{"compound": "Si(111) with a single hydrogen atom chemisorbed on each first-layer silicon atom", "system": "etch step (*Si)Ge(OH)3 + HF(g) → *SiH + GeF(OH)3(g) (HF breaking the last Ge-Si back bond), 1.15 nm² cell", "method": "r²SCAN+rVV10", "remark": "its k-points omit Γ, so the gap may be too wide", "lowest unoccupied eigenvalue of the reacted slab, referenced to the vacuum level, with no gas-phase products present [eV]": -3.62}
{"compound": "low-cristobalite SiO2(101) carrying 4.9 single (Q³) SiOH groups per 100 Å²", "system": "reaction O-Zr(C5H5)(NMe2)2* + H → O-Zr(C5H5)(NMe2)(NMeCH2)* + H2 (hydrogen abstraction by a radical; following O-H* + ZrCp(NMe2)3 → O-Zr(C5H5)(NMe2)2* + HNMe2; the grafted Zr is bonded to one O of the surface), 1.63 nm² cell", "method": "HSE06-D3(BJ)//r²SCAN+rVV10", "vacuum-aligned lowest empty level of the slab after reaction and purge of any gaseous product [eV]": -1.74}